Calculated properties

transition-state theory on RPBE with PBEsol's prefactor gives Pt/Pd(111) (single adatom, B step, triangular microfacet) (remark: the same calculation in r2SCAN+rVV10 missed its lab check on barriers; the adatom is metastable, as it's lower once it enters or rearranges the surface; the slab's magnetism may be an artefact) a single-path rate of terrace migration by hopping at 25 °C of 5.8e+09 s⁻¹, a single-path rate of terrace migration by hopping at 100 °C of 1.8e+10 s⁻¹ and a single-path rate of terrace migration by hopping at 250 °C of 6.7e+10 s⁻¹.

harmonic transition-state theory on optB88-vdW//rev-vdW-DF2 predicts that the reaction Ti(CH3)(NH2)Cp2* → Ti(CH3)Cp2* + NH2* on N/Ti-terminated TiN(100) (remark: the same calculation in rev-vdW-DF2 missed its lab check on barriers; the barrier may be too low, as DFT didn't follow the whole path) has a log10 of the forward rate coefficient in s⁻¹ at 200 °C of 2.1, a log10 of the forward rate coefficient in s⁻¹ at 300 °C of 4.2, a log10 of the forward rate coefficient in s⁻¹ at 400 °C of 5.7 and a log10 of the reverse rate coefficient in s⁻¹ per surface site at 300 °C, for unit coverages of the reacting species of 2.8.

LAK on r2SCAN geometries gives a Ga atom (with a share of the trapped electrons; neighbours O at 1.90, 1.94 and 1.95 Å; H at 2.07 Å; nearest metal Ga at 2.57 Å; 1.61 Å from the defect) at an O vacancy holding one H (charge -1; as H on metal; the missing O was bonded to 3 Ga; nearest metals Ga at 1.6 Å, Ga at 1.7 Å, Ga at 2.2 Å, Ga at 3.2 Å and Ga at 3.3 Å) in Ga-Zn-O in the amorphous phase (Ga:Zn at. ratio 5:1) (remark: such values missed their lab check; a learned potential made the glass; metals trap two of the electrons) a ⁷¹Ga quadrupole coupling constant (C_Q) of -22.4 MHz and a quadrupolar asymmetry of 0.78.

ωB97X-D3(BJ) predicts that gaseous RuO(CH3)2F2 has a total dipole moment of 0.91 D.